{"compound": "amorphous Si₀.₇₅P₀.₁B₀.₀₉Y₀.₀₆Ox", "method": "r²SCAN with HSE06's shift", "remark": "a learned potential made the glass", "theoretical Tauc band gap [eV]": 7.04, "index of refraction at 633 nm": 1.509}
{"compound": "amorphous Ta₀.₅₄Hf₀.₃₁Si₀.₀₉Al₀.₀₆Ox", "method": "r²SCAN+rVV10", "remark": "a learned potential made the glass", "dens. [g/cc]": 7.373, "modulus of elasticity in tension [GPa]": 103, "average cation CN": 5.63, "mean bond length ⟨d⟩ [Å]": 1.980, "energy of formation [eV per atom]": -3.22}
{"compound": "amorphous Te₀.₅₃Sb₀.₂₆Ge₀.₂₁", "method": "r²SCAN+rVV10", "remark": "a learned potential made the glass", "dens. [g/cc]": 5.745, "modulus of elasticity in tension [GPa]": 23.3, "average coordination number": 2.79, "mean bond length ⟨d⟩ [Å]": 2.812, "energy of formation [eV per atom]": 0.0382}
{"compound": "amorphous silicon magnesium barium oxynitride (Si₀.₇₁Mg₀.₂₄Ba₀.₀₅O₀.₄₃₇N₀.₈₄₉)", "method": "r²SCAN+rVV10", "remark": "a learned potential made the glass", "dens. [g/cc]": 3.076, "modulus of elasticity in tension [GPa]": 156, "average cation CN": 4.34, "mean bond length ⟨d⟩ [Å]": 1.930, "energy of formation [eV per atom]": -1.72}
{"compound": "amorphous aluminum hafnium oxynitride (Al₀.₅₄Hf₀.₄₆O₁.₆₀₃N₀.₀₈₄)", "method": "DFT (r2SCAN)", "remark": "a learned potential made the glass", "ε(0)": 13.5}
{"compound": "amorphous Sb₀.₄₇Te₀.₃₆Si₀.₁₁Ge₀.₀₆", "method": "r²SCAN+rVV10", "remark": "a learned potential made the glass", "dens. [g/cc]": 5.566, "modulus of elasticity in tension [GPa]": 25.6, "average coordination number": 2.93, "mean bond length ⟨d⟩ [Å]": 2.776, "energy of formation [eV per atom]": 0.0736}
{"compound": "amorphous silicon aluminum calcium oxynitride (Si₀.₆₂Al₀.₂₂Ca₀.₁₆O₀.₉₇₆N₀.₅₀₃)", "method": "DFT (r2SCAN)", "remark": "a learned potential made the glass", "ε(0)": 7.83}
{"compound": "amorphous Hf₀.₅₆Al₀.₄₄Ox", "method": "r²SCAN+rVV10", "remark": "a learned potential made the glass", "dens. [g/cc]": 7.321, "modulus of elasticity in tension [GPa]": 157, "average cation CN": 5.69, "mean bond length ⟨d⟩ [Å]": 2.001, "energy of formation [eV per atom]": -3.52}